HSE06 hybrid DFT gives V_{Sb}^× (site 4 of 4) in Al5Ga2Sb7 (I-4m2) (periodic cell with 28 atoms) a computed HOMO-LUMO gap of 0.000 eV.

GGA-PBEsol gives Be_{Al} in Al2CTa3 (P4132) (12.5% Be substitution) a computed HOMO-LUMO gap of 0.000 eV.

r2SCAN meta-GGA gives N_{O} in Ag2O2Pd (Immm) (7.14% N substitution) a computed HOMO-LUMO gap of 0.000 eV.

AM05 predicts that N_{O} (site 2 of 3) in O6PbSr2Ti (P21/c) (1-in-24 replacement) has a computed HOMO-LUMO gap of 0.286 eV.

HSE06 hybrid DFT predicts that S_{Te} in stannite-type CdCu2SnTe4 (6.25% S substitution) has a computed HOMO-LUMO gap of 0.651 eV.

HSE06+D3(BJ) gives As_{S} (site 1 of 6) in Hf2S3Se (P3m1) (16.7% As substitution) a computed HOMO-LUMO gap of 0.000 eV.

HSE06 hybrid DFT predicts that Bi_{As} (8-fold site) in TaAs2 (tantalum diarsenide) (C2/m) (1-in-32 replacement) has a computed HOMO-LUMO gap of 0.102 eV.

GGA-PBEsol gives Re_{Ag} in delafossite silver indium oxide (1-in-7 replacement) a computed HOMO-LUMO gap of 0.000 eV.

GGA-PBEsol predicts that a neutral Ga vacancy (site 5 of 8) in Ga8PAs4Sb3 (R3m) (48-atom cell) has a computed HOMO-LUMO gap of 0.000 eV.

DFT-LDA gives Hg substituting for Zn in stannite Cu2ZnSiTe4 (I-42m) (1 in 4) a computed HOMO-LUMO gap of 0.037 eV.

r2SCAN meta-GGA predicts that Te_{Sb} (site 4 of 4) in Al3As4In5Sb4 (R3m) (1-in-12 replacement) has a computed HOMO-LUMO gap of 0.000 eV.

DD-PBE0 predicts that Na_{Cd} in CdSiP2 (cadmium silicon phosphide) (I-42d) (1-in-8 replacement) has a computed HOMO-LUMO gap of 0.000 eV, a net spin magnetization integrated over the cell of 0.977 Bohr magnetons and a maximum site-projected spin moment of 0.088 Bohr magnetons.

DD-PBE0 predicts that Cl_{Se} (site 1 of 2) in Mo2SSe2Te (P3m1) (25% Cl substitution) has a computed HOMO-LUMO gap of 0.000 eV, a net spin magnetization integrated over the cell of 0.993 Bohr magnetons and a maximum site-projected spin moment of 0.829 Bohr magnetons.

GGA-PBEsol gives Zn_{Au} in Au2Cs3I (P4/mmm) (12.5% Zn substitution) a computed HOMO-LUMO gap of 0.000 eV.

CAM-B3LYP predicts that P_{S} (next to 3 Hf) in HfS2Se4Sn2 (P3m1) (1-in-8 replacement) has a computed HOMO-LUMO gap of 0.000 eV.

r²SCAN+rVV10 predicts that V_{P}^× (site 3 of 6) in AsGa2In2P3 (R3m) (periodic cell with 48 atoms) has a computed HOMO-LUMO gap of 0.000 eV.

DFT-LDA predicts that V_{N}^× (site 1 of 2) in AsIn3NP (Cm) (periodic cell with 36 atoms) has a computed HOMO-LUMO gap of 0.000 eV.

DFT-LDA gives In5Ga2PSb6 (R3m) a computed HOMO-LUMO gap of 0.000 eV.

HSE06 hybrid DFT predicts that V_{Sn}^× (site 2 of 2) in Ge2SiSn (C222) (periodic cell with 24 atoms) has a computed HOMO-LUMO gap of 0.000 eV.

HSE06 hybrid DFT predicts that Pb_{As} (5-fold site) in As5La (P21/m) (1-in-30 replacement) has a computed HOMO-LUMO gap of 0.000 eV.

r2SCAN meta-GGA gives Al2La5Ru3 (I213) a computed HOMO-LUMO gap of 0.000 eV.

DFT-LDA gives Al_{As}^× (site 1 of 3) in Al7As3P2Sb2 (R3m) (periodic cell with 56 atoms) a computed HOMO-LUMO gap of 0.000 eV.

r2SCAN meta-GGA predicts that Cd_{Te}^× (site 2 of 4) in Cd2STe (R3m) (periodic cell with 48 atoms) (remark: doubtful: the moment doesn't fit the electron count, so bands are partly filled on this k-mesh) has a computed HOMO-LUMO gap of 0.000 eV.

HSE06 hybrid DFT gives Lu_{Sr} (site 1 of 2) in S5SeSr6 (C2/m) (1-in-24 replacement) a computed HOMO-LUMO gap of 0.000 eV.